When the Ag-Cu-Sn compound AgCu2Sn in R3m (at 8 GPa) is calculated with LAK, the density of states within about 0.2 eV of the Fermi level is 0.198 states/eV per atom.
We ran DFT (PBEsol) on yttrium scandium gallium nitride (YSc2GaN4) in Cm (in the unit cell of YSc2InN4) and found that its mean distance to the nearest neighbour is 2.237 Å and its mean distance from the Ga site to its 6 nearest neighbours is 2.255 Å.
We ran PBE0@PBE on a sheet of Sb2SeTe2 (-1.5% uniaxial strain along a shortest lattice vector) (remark: doubtful) and found that its ionization potential is 5.4 eV.
When rock-salt ScN is calculated with DFT-LDA, the density of states within about 0.2 eV of the Fermi level is 0.032 states/eV per atom.
When the Au-In compound AuIn4 in I4/mmm is calculated with DFT-LDA, the density of states within about 0.2 eV of the Fermi level is 0.412 states/eV per atom.
We ran DFT-LDA on iron rhodium nitride (Fe3RhN) in Pm-3m and found that its lattice constant a is 3.702 Å, its density is 9.313 g/cm³ and its mean distance to the nearest neighbour is 2.004 Å.
When Mg2CdCaSe4 in Cm (+1% biaxial strain in the (001) plane) is calculated with GLLB-SC (remark: doubtful), the hole mass (harmonic mean over directions) is 0.804 m_e.
When titanium iridium silicide (TiIrSi2) in P21/m (+2.25% uniaxial deformation along [001], cell otherwise fixed) is calculated with DFT (PBEsol), the density of states within about 0.2 eV of the Fermi level is 0.588 states/eV per atom, the energy relative to the unstrained cell is 5.155 meV/atom and the uniaxial stress, positive in tension is 5.072 GPa.
We ran rev-vdW-DF2 on B2NP in P-6m2 (remark: without LO-TO splitting) and found that its top optical phonon is 1334 cm⁻¹.
When the Ti-Ta-Co compound TiTaCo6 in P4/mmm (+2.4% [100] uniaxial strain) is calculated with DFT (PBE), the density of states within about 0.2 eV of the Fermi level is 1.033 states/eV per atom.
When barium silicide (BaSi) in Cmcm is calculated with DFT-LDA, the density of states at the Fermi level is 0.384 states/eV per atom.
When Ti2NBr in Pmm2 (+0.75% (001) biaxial strain) is calculated with rev-vdW-DF2, the density of states within about 0.2 eV of the Fermi level is 0.567 states/eV per atom and the mean Fermi velocity is 2.185 10⁵ m/s.